Computed values

| compound | space group | system | functional | remark | result |
|---|---|---|---|---|---|
| bare Cu(111) surface | - | reaction [C6H6N]* + Hf(OtBu)4 → OtBu* + [C6H6N]Hf(OtBu)3 (Hf(OtBu)4 = tetrakis(tert-butoxo)hafnium) at a full inhibitor layer of aniline (bound by aniline → C6H6N* + ½ H2; 5.4 per nm²), lateral cell area 1.48 nm², under 10 Pa of gas | transition-state theory on r2SCAN+rVV10 | not checked against measurements; a surface atom is drawn up, over an unknown barrier; an inhibitor lifts off the surface, over an unknown barrier; an unconfirmed saddle; with estimated vibrations | Arrhenius activation energy referenced to the adsorbed state at 250 °C 2.50 eV; log10 of the frequency factor for reaction of the adsorbed molecule in s⁻¹ at 250 °C 11.6; base-10 logarithm of the unimolecular rate constant from the adsorbed state in s⁻¹ at 250 °C -12.5; log10 of the reverse rate constant in s⁻¹ at 250 °C 8.5; log10 of the reaction probability per surface collision at 250 °C -28.5 |
| reaction Ta(CH3NCH2)(N(CH3)2)* → Ta(N(CH3)2)* + CH3NCH2* on Si-terminated TaSi2(10-12) | - | - | optB88-vdW//rev-vdW-DF2 | this method puts whole depositions too far uphill | reaction energy at infinite separation of the adsorbed species 0.11 eV |
| the gas-phase dissociation MoO(acac)2⁺ → MoO(acac)⁺ + acac | - | acac: acetylacetonato | ωB97M-V//ωB97X-D3(BJ) | not checked against measurements; far from the other functionals | dissociation energy at 0 K 5.20 eV |
| H2* + O* -> OH* + H* step on the Ru(0001) slab | - | - | r2SCAN+rVV10//rev-vdW-DF2 | not checked against measurements | reaction energy at infinite separation of the adsorbed species 0.04 eV |
| an isolated pair of neutral Cl and Cu atoms | - | lowest electronic state found, classical scattering by the repulsive part of the potential, Cl striking Cu at rest, by laboratory energy | scalar-relativistic r2SCAN | not checked against measurements | nuclear stopping cross-section Sn(E) at E = 156 eV 213 eV Å²; nuclear stopping cross-section Sn(E) at E = 467 eV 386 eV Å²; nuclear stopping cross-section Sn(E) at E = 1558 eV 689 eV Å²; nuclear stopping cross-section Sn(E) at E = 4674 eV 986 eV Å² |
| MgO | #225 | [111] tensile deformation with full transverse and shear relaxation | DFT (r2SCAN) | past the first instability in r2SCAN | lowest phonon frequency at 17.5% tensile strain (small-supercell wavevectors, translational modes excluded, negative if imaginary) 2.58 THz; lowest phonon frequency at 20% tensile strain (small-supercell wavevectors, translational modes excluded, negative if imaginary) -1.66 THz; lowest phonon frequency at 22.5% tensile strain (small-supercell wavevectors, translational modes excluded, negative if imaginary) -3.79 THz; lowest phonon frequency at 35% tensile strain (small-supercell wavevectors, translational modes excluded, negative if imaginary) -9.48 THz |
| single H adatom on a freestanding 1T-PtSe2 monolayer | - | - | hybrid DFT (HSE06) | such sites, shapes and spins missed their lab check | Δz of H above the outermost atomic plane (q = 0) 1.15 angstrom; QB(H) at q = 0 -0.08 e; total magnetic moment (spin only) in charge state -1 0.0 μB; nearest-neighbour H–Se distance in charge state -1 1.51 angstrom; Δz of H above the outermost atomic plane (q = -1) 1.06 angstrom; QB(H) at q = -1 -0.12 e |
| wurtzite GaN | P63mc | In migration by the vacancy mechanism, path: the lowest for long-range travel within one plane, on Ga's site, paired with a vacancy of Ga, charge -3 | DFT-PBEsol | not checked against measurements | Em 1.95 eV |
| the gas-phase dissociation Mo(C2H4)(CO) → Mo(CO) + C2H4 | - | - | CCSD(T)//ωB97X-D3(BJ) | not checked against measurements; a ground state's spin is unsure | bond dissociation energy D_0 1.54 eV |
| the bcc Mo(110) / 4 atomic planes of hcp Ti(0001) / bcc Mo(110) junction | - | listed from the bottom up, matched at 15:14:15 surface cells, strained by up to 0.9%, close-packed rows parallel | r2SCAN + Landauer transport | this method missed its lab check on sharp joins of pure metals; an idealized interface | resistance-area product 2.58 fΩ m²; mean electron reflectivity 74.8 %; Landauer conductance divided by cross-sectional area 0.2898 ×10¹⁵ S/m² |
| the reaction Ti(CH3NCH2)(N(CH3)2)3* → Ti(N(CH3)2)3* + CH3NCH2* on Si-terminated C54-TiSi2(111) | - | - | optB88-vdW//rev-vdW-DF2 | the same calculation in rev-vdW-DF2 missed its lab check; the surface itself rearranges | activation energy (Ea) relative to the adsorbed reactant state 1.01 eV |
| the gas-phase protolysis MoCl5 + (CH3)2NNH2 → Mo(CH3N(CH3)NH)Cl4 + HCl | - | - | PW6B95-D3(BJ)//ωB97X-D3(BJ) | the same calculation in ωB97M-V missed its lab check on transition metals' reaction enthalpies | ΔH_rxn at 298 K -68.1 kJ mol⁻¹ |
| HfOs | #221 | - | r2SCAN + Boltzmann transport with electron-phonon scattering | this method missed its lab check on Hall coefficients for a constant mean free path | ordinary RH at 295 K (low-field limit, negative if electron-like) 18.6 ×10⁻¹⁰ m³/C; phonon-limited Hall mobility μH at 295 K 460 cm²/(V s) |
| amorphous In-Zn mixed oxide with a molar In-to-Zn ratio of 1:5 | - | Zn atom (bonded to 4 O at 1.94 to 1.98 Å) (the higher in coupling of 2 such), defect-free, melt-quenched sample 1 | HSE06 on r2SCAN geometries | such values missed their lab check; a learned potential made the glass | C_Q(⁶⁷Zn) 11.8 MHz |
| Ta | #229 | freestanding 1.16-nm-thick (100)-oriented thin film, at 300 K, for charge transport in the [011] direction in a slab of 7 atomic planes | PBEsol on rescaled r2SCAN geometries | not checked against measurements | conductance per unit width in the ballistic limit (Fermi energy shifted by -0.2 eV) 17.8 G₀/nm; conductance per unit width in the ballistic limit (Fermi energy shifted by -0.1 eV) 16.8 G₀/nm; conductance per unit width in the ballistic limit (Fermi energy shifted by +0.1 eV) 14.5 G₀/nm; conductance per unit width in the ballistic limit (Fermi energy shifted by +0.2 eV) 12.2 G₀/nm |
| gas-phase dissociative ionization e⁻ + HMe-amd → CH3NHCNCH3 + CH3⁺ + 2 e⁻ | - | parent molecule: N,N'-dimethylacetamidine | CCSD(T)//ωB97X-D3(BJ) | - | thermodynamic threshold (T = 0 K) 13.61 eV |